r2SCAN+rVV10 predicts that triclinic C17H14CoN2O4 (space group P-1) has a magnetic polarization J of 0.10 T.

r2SCAN meta-GGA predicts that K2NpSbO6 (space group Fm-3m) has a magnetic polarization J of 0.17 T.

r2SCAN+U predicts that trigonal cesium lithium plutonium chloride (Cs3LiPu2Cl9) (space group P-3m1) has a magnetic polarization J of 0.27 T and a degree of spin polarisation at the Fermi energy of 100 %.

r2SCAN meta-GGA predicts that orthorhombic Y-Co-Pt compound Y6Co2Pt (space group Immm) has a magnetic polarization J of 0.004 T and a degree of spin polarisation at the Fermi energy of 14 %.

r2SCAN meta-GGA predicts that cubic Ti-Cr-Rh-Al compound TiCrRhAl (space group F-43m) has a magnetic polarization J of 0.42 T and a degree of spin polarisation at the Fermi energy of -95 %.

r2SCAN+U predicts that Ba2NiIr3O12 (space group C2/m) has a magnetic polarization J of 0.030 T and a degree of spin polarisation at the Fermi energy of 15 %.

r2SCAN meta-GGA predicts that EuThSi2O7 (space group C2) has a magnetic polarization J of 0.51 T.

r2SCAN+U predicts that monoclinic yttrium nickel platinum oxide (Y2NiPtO6) (space group P21/c) has a magnetic polarization J of 0.20 T.